According to GFN1-xTB (tight binding), Ge3C (P-4m2, no. 115) (remark: without LO-TO splitting) has a highest zone-center phonon of 490 cm-1.
According to DFT (PBE), Ni4MnCu3 (I4/mmm) (+1.5% biaxial strain in the (001) plane) has a density of states within about 0.2 eV of the Fermi level of 0.925 states/eV per atom, a spin polarisation near the Fermi level of -28.65 %, a largest spin moment on one atom of 3.347 μB, an energy relative to the unstrained cell of 1.948 meV/atom and a mean in-plane stress, positive in tension of 1.715 GPa.
According to vdW-DF-cx, BiSb3Se2Te4 (Cm, no. 8) has a volume of 31.6 Å³/atom.
At the r2SCAN meta-GGA level, CSi5 (P-6m2, no. 187) shows a density of states within about 0.4 eV of the Fermi level of 0.101 states/eV per atom.